Simulation summary

With r²SCAN+rVV10, we obtain for LiScBr₄ (space group P2/c) a density of 3.86 g/cm³, an energy above competing phases of 2 meV/atom and a cohesive energy of 3.84 eV/atom.

With r²SCAN+rVV10, we obtain for BaSrPrNbO₆ (space group P1̄) a density of 5.99 g/cm³ and an energy above competing phases of 20 meV/atom.

Calculations on Ta₂RhAl₃ (space group P6₃/mmc) with r2SCAN yield a density of 9.93 g/cm³, an energy above competing phases of -19 meV/atom, a cohesive energy of 5.98 eV/atom and a states at Fermi level of 0.56 per eV per atom.

In the lab, BaSi2O5 (sanbornite (β, orthorhombic), Pnma) shows a density of 3.7 g/cm³. Calculations on BaSi2O5 (space group C2/c) with r2SCAN yield a density of 3.72 g/cm³, an energy above competing phases of -3 meV/atom and a cohesive energy of 6.37 eV/atom.

Calculations on Mg₃Pd₇As₄ (space group C2/m) with r2SCAN yield a density of 7.97 g/cm³, an energy above competing phases of 43 meV/atom, a cohesive energy of 3.76 eV/atom and a states at Fermi level of 0.36 per eV per atom.

With r²SCAN+rVV10, we obtain for BiAl(BO₃)₂ (space group C2) a density of 4.81 g/cm³, an energy above competing phases of 54 meV/atom and a cohesive energy of 6.09 eV/atom.

Calculations on Sc₄Pd₃Cu (space group P4/mmm) with r2SCAN yield a density of 6.62 g/cm³, an energy above competing phases of -1 meV/atom, a cohesive energy of 4.79 eV/atom and a states at Fermi level of 0.58 per eV per atom.

Calculations on ZnNi₁₅Si₈O₃₂ (space group C2/m) with r²SCAN+U yield a density of 5.33 g/cm³ and an energy above competing phases of 6 meV/atom.